Relaxed structures from a DFT study of cleavage through a sheet of Ir on Co sites in the (0001) plane of Co (P63/mmc); 4.78 Ir per nm² or 1 per 4 primitive cells of the plane, neutral cell, cut between atomic planes 1.98 Å apart

They can include metastable forms, forms that only their symmetry keeps from distorting, and reference structures, such as a clean host or a free molecule. Many lattices were held, and may come from another functional. Learned potentials proposed many of the starting structures, and made any amorphous part.

A slab (31 Co and 1 Ir atoms, net moment 50.5 μB), relaxed in PBEsol with the first 8 atoms held:
32
Lattice="4.9146 0 0 2.4573 4.2562 0 0 0 26.4" pbc="T T F"
Co 1.229 0.709 12.203
Co 3.686 0.709 12.203
Co 2.457 2.837 12.203
Co 4.915 2.837 12.203
Co 2.457 1.419 14.188
Co 4.915 1.419 14.188
Co 3.686 3.547 14.188
Co 6.143 3.547 14.188
Co 2.457 1.419 6.292
Co 4.915 1.419 6.292
Co 3.686 3.547 6.293
Co 6.143 3.547 6.292
Co 1.229 0.709 8.221
Co 3.686 0.709 8.221
Co 2.457 2.837 8.221
Co 4.915 2.837 8.221
Co 2.457 1.418 10.234
Co 4.914 1.418 10.234
Co 3.686 3.547 10.233
Co 6.143 3.547 10.234
Co 1.229 0.709 16.159
Co 3.686 0.709 16.156
Co 2.457 2.837 16.159
Co 4.915 2.837 16.159
Co 2.447 1.424 18.162
Co 4.925 1.424 18.162
Co 3.686 3.547 18.182
Co 6.143 3.535 18.162
Co 1.229 0.711 20.134
Co 2.456 2.837 20.134
Co 4.916 2.837 20.134
Ir 3.686 0.709 20.21

A periodic cell of the crystal with a sheet of the guest (Co31Ir, net moment 48.7 μB), relaxed in PBEsol with its height free:
{"group": "P-6m2", "cell": {"a": 4.915, "c": 15.984}, "sites": [["Co", "1c", "1/3", "2/3", 0], ["Co", "2h", "1/3", "2/3", 0.2485], ["Co", "2i", "2/3", "1/3", 0.1242], ["Co", "2i", "2/3", "1/3", 0.374], ["Co", "3j", 0.3334, 0.1667, 0], ["Co", "3k", 0.3321, 0.166, 0.5], ["Co", "6n", 0.1647, 0.3294, 0.3719], ["Co", "6n", 0.1666, 0.3332, 0.1241], ["Co", "6n", 0.334, 0.167, 0.2483], ["Ir", "1d", "1/3", "2/3", 0.5]]}
